Computed values

acetic acid adsorbed on a free monolayer of MoS2, with one top S in 16 missing, molecular adsorption, coverage 0.72 nm⁻² | ωB97M-V//r2SCAN+rVV10 (remark: not checked against measurements) | adsorption energy, negative when adsorption is favourable: -0.44 eV
gaseous Et2S2, name: diethyl disulfide | r2SCAN-D4//ωB97X-D3(BJ) (remark: not checked against measurements) | VDE (anion): 1.88 eV
decomposition of surface-bound CHOH to surface-bound HCO and hydrogen adatom on W(110) | RPBE//rev-vdW-DF2 (remark: not checked against measurements) | reaction energy with each species adsorbed separately: -1.45 eV
the gas-phase dissociative ionization e⁻ + BH(OiPr) → BH + OiPr⁺ (rearranged) + 2 e⁻ | B2GP-PLYP-D3(BJ)//ωB97X-D3(BJ) (remark: not checked against measurements) | minimum energy thermochemically required for the reaction at 0 K: 10.89 eV
N_O in amorphous In-Ga-Zn-O (In:Ga:Zn = 3:1:2), oxygen position formerly bound to gallium (1.80 Å) and indium (2.07, 2.24 Å), electron chemical potential at the CBM, atomic references ½N2 and ½O2 | DD-PBE0 (remark: a learned potential made the glass; not checked against measurements, and a related check on crystals missed; one site in one model) | E^f (q = +1): 5.09 eV | E^f (q = -1): 3.80 eV
amorphous phase of In-Ga-Zn-O with 4:1:1 cation stoichiometry, O atom (bonded to 2 In and 1 Ga; 1.84 Å from the defect) at an O vacancy holding two H (charge +2; as one H on metal and a hydroxyl; the missing O was bonded to 3 In and 1 Ga; nearest metals In at 2.2 Å, In at 2.2 Å, In at 2.3 Å, Ga at 2.4 Å and In at 3.1 Å) | r²SCAN (remark: not checked against measurements; a learned potential made the glass; without the cell's charged background, about 0.2 eV higher per unit of positive charge; with the core hole its sign may differ) | O 1s binding energy shift in the initial-state approximation, relative to the O mean in the pristine film: 0.37 eV | initial-state O 1s core-level binding energy shift relative to the same atom in the defect-free structure: 0.32 eV
AbbA CaB-stacked parallel SnS2-on-GaSe heterobilayer, anion positions in capital letters, lowest plane first, strained to remove the lattice mismatch | HSE06-D3(BJ) on r2SCAN+rVV10 geometries (remark: not checked against measurements; sensitive to the layer spacing, which this method didn't relax) | total-energy difference E_tot − E_tot(AbbA BcA): 6.15 meV per unit cell
4H-SiC, nitrogen-vacancy pair (NC–VSi), ground-state structure at each charge state q | HSE (remark: not checked against measurements) | ΔE_f (q = 0) at a hydrostatic volume change ΔV/V_0 = -1.5%: 9 meV | ΔE_f (q = 0) at a hydrostatic volume change ΔV/V_0 = +1.5%: -22 meV | E_form(ε_biax = -2%) − E_form(ε_biax = 0), (001) plane, q = 0: -208 meV | E_form(ε_biax = +2%) − E_form(ε_biax = 0), (001) plane, q = 0: 26 meV | formation energy at -1% strain under [100] uniaxial stress relative to the unstrained crystal, charge state 0, energetically most favourable orientation: -42 meV | formation energy at +1% strain under [100] uniaxial stress relative to the unstrained crystal, charge state 0, energetically most favourable orientation: -2 meV
CH3CNHCH adsorbed on Ru(0001) | rev-vdW-DF2 | net charge of the adsorbed species by Bader analysis: -0.31 e | ΔΦ_ads at an area of 1.02 nm² per adsorbate: -1.06 eV | maximum harmonic vibrational wavenumber of the adsorbate: 3318 1/cm
gaseous SnMe(OMe)3⁺, doublet, cation of: trimethoxo(methyl)tin | ωB97X-D3(BJ) | ZPE: 4.333 eV
Br⁻ formation from gas-phase PtOBr⁻ by neutral loss of PtO | ωB97M-V//ωB97X-D3(BJ) (remark: not checked against measurements) | energy of dissociation at 0 K: 3.10 eV
short-circuited NbN(111)/HfO2(001)/NbN(111) capacitor with a polar Pca2_1 film and N-terminated electrodes, slab spanning 8 cation planes, NaCl-structure NbN constrained to the film's in-plane lattice, one domain, abrupt interfaces, P referenced to cubic fluorite and directed away from the interface where plane numbering starts | r2SCAN+rVV10 (remark: not checked against measurements; an electrode reconstructed) | average cation Bader charge in cation layer 1: 2.62 e | average cation Bader charge in cation layer 2: 2.65 e | average cation Bader charge in cation layer 3: 2.65 e | average cation Bader charge in cation layer 4: 2.65 e | average cation Bader charge in cation layer 5: 2.65 e | average cation Bader charge in cation layer 6: 2.66 e
the Σ19 (532)[-111] symmetric tilt grain boundary in CsCl-type NiAl | r2SCAN + Landauer transport (remark: this method missed its lab check on pure metals' clean boundaries; may depend on the cell's size) | specific resistance: 0.512 fΩ m² | mean probability of electron backscattering at the interface: 34.9 % | G/A (Landauer): 0.6817 ×10¹⁵ S/m²
the gas-phase dissociative ionization e⁻ + W(O)Me2 → WMe2 + O⁺ + 2 e⁻ | CCSD(T)//ωB97X-D3(BJ) (remark: not checked against measurements; a large triples correction; a ground state's spin is unsure) | minimum energy thermochemically required for the reaction at 0 K: 21.22 eV
an isolated pair of neutral N and Tc atoms, lowest electronic state found, relative to the separate atoms | scalar-relativistic LDA (remark: not checked against measurements) | interatomic potential at 0.15 Å: 9885.2 eV | interatomic potential at 0.2 Å: 5817.4 eV | interatomic potential at 0.25 Å: 3672.1 eV | interatomic potential at 0.3 Å: 2402.8 eV | interatomic potential at 0.35 Å: 1628.5 eV | interatomic potential at 0.4 Å: 1142.5 eV
gaseous Rh(N2), name: (dinitrogen)rhodium | CCSD(T)//ωB97X-D3(BJ) (remark: not checked against measurements) | vertical IE: 7.42 eV | ionization energy (adiabatic): 7.31 eV | vertical electron affinity: 0.71 eV | VDE (anion): 1.19 eV
hydroxylated m-HfO2(-111) with terminal and bridging OH coverages of 2.3 and 2.3 nm⁻², surface Hf atom (bonded to 6 O, and to O of the adsorbate; 1.9 Å below the adsorbate-free surface's top heavy atom) beside the adsorbed product of the step O-Hf(NEt2)3* + H2O → O-Hf(NEt2)2(OH)* + HNEt2 (earlier: Hf(NEt2)4 binds at O-H and loses NEt2 as HNEt2), θ = 0.76 nm⁻² | r2SCAN+rVV10 (remark: the product may have lower forms) | minimum Hf–O bond length: 2.04 Å | length of the longest hafnium–oxygen bond: 2.26 Å | length of the Hf-O bond to the adsorbed species: 2.19 Å
H3PO4-assisted hydrolysis of the Si–N bond of Si(NH2)2-NH in the Si(NH2)2NH(SiH2NH)2 ring (a silicon nitride cluster model) in aqueous solution, 3 additional explicit water molecules, 1 M etchant, associative mechanism | ωB97M-V/C-PCM//B3LYP-D4 (remark: this method missed its lab check; in ωB97M-V/SMD it lies below a neighboring minimum, so is no barrier from that side) | free energy of the second transition state (2 hydrogen transfers) with respect to the isolated reactants at 25 °C: 11.9 kJ mol⁻¹
amorphous phase of In-Ga-Zn-O with 10:1:1 cation stoichiometry, O atom (bonded to 4 In at 2.09 to 2.26 Å), defect-free quenched configuration #1 | r²SCAN (remark: such values missed their lab check; a learned potential made the glass) | ¹⁷O quadrupolar coupling constant C_Q: -2.06 MHz | electric field gradient asymmetry parameter: 0.28
the gas-phase dissociative electron attachment e⁻ + ZnH(SiH3) → ZnH + SiH3⁻ | r2SCAN-D4//ωB97X-D3(BJ) (remark: not checked against measurements) | minimum energy thermochemically required for the reaction at 0 K: 1.49 eV
a-In-Ga-O (cation ratio In:Ga = 1:1), O atom (bonded to 2 In and 1 Ga; 2.53 Å from the defect) at interstitial H (charge -1; as H on metal; nearest metals Ga at 1.8 Å, In at 2.0 Å, In at 2.7 Å, In at 3.1 Å and In at 3.4 Å) | r²SCAN (remark: such values missed their lab check; a learned potential made the glass; usually not the lowest form at this charge; includes a lasting rearrangement of the glass) | ¹⁷O quadrupolar coupling constant C_Q: 4.93 MHz | electric field gradient asymmetry parameter: 0.69
beta-Si3N4, silicon interstitial (Si_i), charge +3, spin 1/2, about Cs symmetry, nucleus: N with 3 Si at 1.76 to 1.80 Å, 2.29 Å from the atom with the most spin | PBEsol on HSE06 geometries (remark: the sign means little, as η is near 1) | ¹⁴N NQCC: 0.58 MHz
clean Si(100)-p(2×2) surface with asymmetric dimers, C atom (bonded to H and 2 C, and to Si of the surface; one of 2 alike) of intact adsorbed benzotriazole, θ = 0.85 nm⁻² | r2SCAN ΔSCF on r2SCAN+rVV10 geometries (remark: its lab check passed, but had no case like this) | E_B(C 1s) (adsorbate-free surface E_vac = 0, calibrated to one experimental line): 289.90 eV
pair of neutral Cu and Rh atoms in vacuum, lowest-energy electronic solution found, head-on encounter, energy as E_CM | scalar-relativistic PBE0 (remark: not checked against measurements) | distance of closest approach at 1 eV: 1.804 Å | distance of closest approach at 3 eV: 1.703 Å | distance of closest approach at 10 eV: 1.513 Å | distance of closest approach at 30 eV: 1.297 Å | distance of closest approach at 100 eV: 1.048 Å | distance of closest approach at 300 eV: 0.822 Å